Computed values

Compound & Symmetry & System & Method & Remark & Result \\
\hline
gas-phase abstraction Ir(EtCp)(chd) + OH → Ir(cyclo[C(CHCH3)CHCHCHCH])(chd) + H2O & - & chd: 1,3-cyclohexadiene & ωB97M-V//ωB97X-D3(BJ) & this method missed its lab check on activation energies & activation enthalpy ΔH‡ at 298 K for the doublet pathway from isolated reactants -14.7 kJ mol⁻¹ \\
gas-phase fragmentation of CF3CN⁺ to F⁺ and neutral CF2CN & - & parent molecule: trifluoroacetonitrile & ωB97M-V//ωB97X-D3(BJ) & not checked against measurements & D(0 K) 8.89 eV \\
8-formula-unit CaTiO3 perovskite supercell with 3 Hf substituted for Ti & - & single quasirandom supercell, lattice fixed at its zero-stress parameters, P1 symmetry, a ≤ b ≤ c in pseudocubic notation, single-domain state at 0 K & DFT (LDA) & the same calculation in r2SCAN+rVV10 missed its lab check; seems to include a switch that may be irreversible; the cell is polar, so this may be a frozen ferroelectric's response; r2SCAN+rVV10 overestimates undoped CaTiO3's permittivity & ε_r along a between E = −1 and +1 MV/cm 128; ΔP_a at E = 1 MV/cm (stiffer polarity) 6.04 μC/cm²; stored energy density ∫E dP from 0 to 1 MV/cm along a, in the stiffer sense 2.84 J/cm³; P_ind at 1 MV/cm along the more polarizable of +a and −a 16.43 μC/cm²; stored energy density at 1 MV/cm along a (softer field polarity) 6.03 J/cm³ \\
non-crystalline HfO2 with 6.7 surface OH groups per square nanometer & - & reaction O-H* + HfI4 → O-HfI3* + HI, in-plane cell area 1.19 nm² & HSE06-D3(BJ)//r2SCAN+rVV10 & r2SCAN+rVV10 missed its lab check on barriers; one patch of a glass that a learned potential made & energy barrier with respect to the adsorbed state 0.82 eV; E_TS − E(separated reactants) -2.61 eV \\
densified a-SiO2 & - & one HCl molecule, at the migration bottleneck of one glass model, inside a ring with 8 Si and 8 O members, centred 1.77 Å from the nearest atom before gas insertion, tightest contact 1.71 Å from guest H to host O & PBE0-D3(BJ) on r2SCAN+rVV10 geometries & not checked against measurements; the glass is a bond-switching model; for the intact gas, which may also react with the glass & E_a for permeation (highest transition state on the easiest route through the glass vs. the free gas) 1.98 eV; overall diffusion barrier along the optimal minimum-energy path (MEP) through the glass, referenced to the lowest-energy site 2.21 eV \\
atomic F adsorbed on Si(111), with one CH3 on each top Si atom & - & coverage 0.87 per nm² & rev-vdW-DF2//r2SCAN+rVV10 & not checked against measurements; a bond of the surface opens & adsorption energy (negative if bound) -3.10 eV; adsorption energy relative to ½ F2 -1.92 eV \\
the aqueous cleavage of the Si-N bond of Si(SiH3)(NH2)2-NHSiH3 (a cluster model of silicon-rich nitride) by H3PO4 & - & 3 further explicit waters, etchant at 1 mol/L, associative path & r2SCAN-D4/SMD//B3LYP-D4 & this method missed its lab check; probably overstates the barrier, as another protonated group would leave first; ωB97M-V's Si-N barriers are far below those from measured etch rates & overall free-energy barrier ΔG‡ (25 °C, largest climb from the reactants or any earlier minimum) 58.6 kJ mol⁻¹; log10 k (Eyring, per bond, k in s⁻¹, 25 °C, 1 M etchant) 2.5 \\
[Ru(NH3)5(H2O)]³⁺ + NH3 ⇌ [Ru(NH3)6]³⁺ + H2O in water & - & - & PBE0-D3(BJ)/SMD//B3LYP-D4 with no outer waters & the same calculation in ωB97M-V/SMD missed its lab check; the method's mean absolute error on like measurements is 8.8 log units & log K for binding at 25 °C 8.6 \\
reaction C3F3(g) + e⁻ → CF2C(g) + CF⁻(g) & - & parent molecule: trifluoropropargyl radical & B2GP-PLYP-D3(BJ)//ωB97X-D3(BJ) & not checked against measurements & thermochemical threshold at 0 K 4.89 eV \\
clean Rh(111) & - & O atom (bonded to H and C, and to Rh of the surface) of intact adsorbed EtOH, at a coverage of 1.01/nm² & r2SCAN on r2SCAN+rVV10 geometries & - & ground-state Bader charge of O -1.16 e; Q_Bader of O (final state, incl. core-hole charge) -0.82 e; Bader electrons gained by the adsorbate upon core-hole creation (overestimates the charge transfer) 0.44 \\
AlN(10-10) with all outermost Al and N atoms singly capped by F and H respectively & - & etch step *Al + *NH + HCl(g) + H2O(g) → *Al-Cl + *NH-H + H2O(g) (HCl splitting its H-Cl bond over Al and NH, with H2O as the proton's relay), A_cell = 0.93 nm² & HSE06-D3(BJ)//r2SCAN+rVV10 & - & computed electronic gap of the starting thin slab model, counting surface states 6.05 eV; E_HOMO − E_vac of the slab before reaction -9.18 eV; slab conduction band minimum (CBM) including surface states, relative to vacuum, before reaction -3.14 eV; computed electronic gap of the thin slab model at the TS geometry, counting surface states 6.02 eV; computed E_g (thin slab with surface states, after the step, any gaseous product desorbed) 6.03 eV; highest occupied eigenvalue of the reacted slab, referenced to the vacuum level, with no gas-phase products present -9.38 eV \\
dissociation of adsorbed AlH(CH3)2 into Al(CH3)2* and H* on Al-terminated Al3Ti(110) & - & - & optB88-vdW//rev-vdW-DF2 & this method puts whole depositions too far uphill & energy of reaction with all species adsorbed separately 0.02 eV \\
Ru & P6_3/mmc, hexagonal & freestanding (0001) thin film (t = 0.64 nm), thickness: 3 atomic layers, top-side adsorbate: ordered F at 7.9 atoms/nm², temperature: 300 K, transport direction: [1-100] & PBEsol on rescaled r2SCAN geometries & not checked against measurements & Sharvin conductance per unit width with E_F shifted by -0.2 eV 12.4 G₀/nm; Sharvin conductance per unit width with E_F shifted by -0.1 eV 12.1 G₀/nm; Sharvin conductance per unit width with E_F shifted by +0.1 eV 12.0 G₀/nm; Sharvin conductance per unit width with E_F shifted by +0.2 eV 11.9 G₀/nm \\
monoclinic HfO2 (P21/c), 75% Zr on cation sites, with adjacent dopant planes stacked along the polar phase's c axis & - & no external stress, supercell composition Zr24Hf8O64 & DFT-PBEsol & - & shortest pseudocubic lattice parameter 5.120 Å; intermediate pseudocubic lattice parameter 5.202 Å; longest edge of the pseudocubic cell 5.289 Å \\
gas-phase reaction Ni(CO)4 → Ni(CO)3 + CO & - & - & PBE0-D3(BJ) & the same calculation in ωB97M-V missed its lab check & reaction enthalpy at 298 K 111.9 kJ mol⁻¹; ΔS_reaction (T = 298 K, P = 1 bar) 160 J/(mol K) \\
the product complex of the gas-phase ligand exchange CrO2Cl2 + Al(CH3)3 → CrO2(CH3)Cl + Al(CH3)2Cl & - & singlet & ωB97X-D3(BJ) & - & S − ΣS(free reactants) at 298 K, 1 bar -164.1 J/(mol K); bond length d_O–Al of the additional bond between the two reacting species 1.99 Å; Mayer bond index of the additional O–Al bond joining the two reactants 0.41; net charge of the first reactant fragment from Hirshfeld population analysis -0.09 e \\
Si3N4 & P6_3/m, hexagonal & (0001) cleavage, β-Si3N4 prototype, fracture through the 1.45 Å interlayer gap, both surfaces (Si,N)-terminated & r2SCAN+rVV10 on r2SCAN geometries & not checked against measurements & unrelaxed work of separation (both surfaces combined) 8.05 J m⁻²; maximum traction under rigid separation (estimated at the r2SCAN peak-traction opening) 63.0 GPa \\
clean Mo(110) & - & ordered monolayer of the sulfonic acid C18H38O3S (R-SO3H → RSO3* + ½ H2, R = octadecyl), areal density 3.58 nm⁻², 1-molecule supercell & optB88-vdW on rev-vdW-DF2 geometries & this kind of calculation missed its lab check; such changes were mostly too negative; noisy by about 0.05 eV & ΔΦ -2.68 eV \\
a-InGaZnO4 & - & In atom (bonded to 5 O; 3.64 Å from the defect) at an O vacancy holding one H (charge +1; as H on metal; the missing O was bonded to 1 In, 1 Ga and 1 Zn; nearest metals Ga at 2.0 Å, In at 2.3 Å, Zn at 2.5 Å, Ga at 2.8 Å and Ga at 3.2 Å) & LAK on r2SCAN geometries & such values missed their lab check, which had only other elements; a learned potential made the glass & ¹¹⁵In nuclear quadrupole coupling constant (C_Q) 112 MHz \\
abstraction reaction HfCl4 + CH3 → HfCl3 + CH3Cl in the gas phase & - & - & CCSD(T)//ωB97X-D3(BJ) & the same calculation in ωB97M-V missed its lab check on activation energies; the saddle lies below the separated products; strong spin-orbit coupling is left out; its basis overbinds saddles with such heavy atoms, so the barrier is probably too low & activation enthalpy ΔH‡ at 298 K for the doublet pathway from isolated reactants 127.2 kJ mol⁻¹ \\
GaCl2(H2O)–PH2 + H3O⁺(aq) (Ga–P acid hydrolysis, GaP cluster model) & - & hydrolysis reaction, 3 additional explicit waters, etchant concentration 1 mol/L & r2SCAN-D4/SMD//B3LYP-D4 & this method missed its lab check; includes the metal's uptake of water; the metal may hold too few waters & relative Gibbs energy of the pre-reactive complex (25 °C, separated reactants as zero) 19.8 kJ mol⁻¹; ΔG(TS1) vs. separated reactants (H transfer, 25 °C) 43.3 kJ mol⁻¹; G_INT − ΣG(isolated reactants) at 25 °C for the intact-bond intermediate with nothing new on the metal apart from water 9.6 kJ mol⁻¹; ΔG of TS2 vs. separated reactants (Ga–P cleavage, 25 °C) 15.6 kJ mol⁻¹; ΔG of the product complex vs. separated reactants (25 °C) 4.2 kJ mol⁻¹ \\
wurtzite ZnO with 50% Mg on the cation sublattice, the Mg atoms filling neighboring basal planes in turn & - & relaxed lattice, Zn24Mg24O48 simulation cell, single ferroelectric domain & r2SCAN+rVV10 & not checked against measurements & 33 component of the piezoelectric stress tensor e 1.58 C m⁻²; 31 component of the piezoelectric stress tensor e -0.64 C m⁻²; 15 component of the piezoelectric stress tensor e -0.47 C m⁻²; e31,f -1.57 C m⁻² \\
gas-phase ion-pair formation e⁻ + YH(NHMe)2 → Y(NHMe)2⁺ + H⁻ + e⁻ & - & - & PBE0-D3(BJ)//ωB97X-D3(BJ) & not checked against measurements & thermochemical threshold at 0 K 7.57 eV \\
SiCl2OC(CH3)(CHC(CH3)(O)) adsorbed on Ru/Si-terminated CsCl-type RuSi(110) & - & - & rev-vdW-DF2 & this method missed its lab check & formation energy relative to CH4(g), H2O(g), SiH4(g), HCl(g) and H2(g) 1.15 eV \\
anatase-type TiO2 containing 1 oxygen vacancy and 2 Ti-site Al for every 8 formula units & - & lowest arrangement found, (001) film at +2% biaxial strain, space group P-1, the ideal anatase cell's axes a ≤ b & PBEsol on r2SCAN+rVV10 geometries & not checked against measurements & mean Born effective charge Z*_aa of O -2.52 e; average Born effective charge of O along the b axis -2.41 e; mean O Born charge Z* parallel to the c axis -2.46 e \\
gaseous Nb(N(CH3)2)I4 & - & - & ωB97X-D3(BJ) & - & magnitude of the dipole moment 4.67 D \\
gaseous Y(NH2)2 & - & name: diamidoyttrium & PBE0-D3(BJ)//ωB97X-D3(BJ) & not checked against measurements & VIE 5.56 eV; adiabatic ionisation energy 5.47 eV; VEA 0.62 eV; EA_ad 0.67 eV; vertical detachment energy of the anion 0.67 eV \\
CH3NH2* → CH3* + NH2* on Si-terminated CoSi2(111) & - & - & RPBE//rev-vdW-DF2 & - & forward barrier E_a,fwd, referenced to the adsorbed reactant 1.87 eV; transition-state energy referenced to the vapor-phase reactant 1.29 eV \\
a shorted capacitor of tetragonal (P4mm) BaTiO3 (001) between V(001) electrodes & - & 17 cation planes thick, ending in TiO2, bcc V strained to fit the film, abrupt single-domain model & RPBE on r2SCAN+rVV10 geometries & not checked against measurements; the electrode is strained by up to 5.9%; carriers spilled into the film in r2SCAN+rVV10, so barriers and fields reflect a pinned band edge, not the interface & internal electric field along the film normal (positive along the polarization) -0.7 MV/cm \\
gaseous hexachlorodisilane (Si2Cl6) & - & Si atom (bonded to 3 Cl and Si; one of 2 alike), in the isolated-molecule limit & PBEsol ΔSCF on r2SCAN+rVV10 geometries & - & Si 2p3/2 BE (vs. E_vac, one-point calibration to experiment) 109.05 eV; Si 2p3/2 CLS relative to Si coordinated to 4 H in an isolated SiH4 molecule 1.95 eV \\
substitutional Cu on one Si site 5.3 Å below the Si-terminated ZrSi2(021) surface & - & axes c < a < b & rev-vdW-DF2 & - & Cu z-coordinate relative to the top atoms of the clean slab (positive towards vacuum) -5.33 Å; Cu off-centering distance 0.04 Å; shortest d(Cu–Si) 2.53 Å; shortest d(Cu–Zr) 2.85 Å; net Bader charge of Cu -0.37 e; maximum host-atom displacement Δr_max 0.11 Å \\
Ni2Si & Pnma, orthorhombic & slip along [010] on the (101) plane, glide-plane interlayer distance 0.77 Å, b the shortest and c the longest cell axis & PBEsol on r2SCAN geometries & not checked against measurements & unstable stacking fault energy γ_usf with relaxation only normal to the slip plane 1950 mJ/m² \\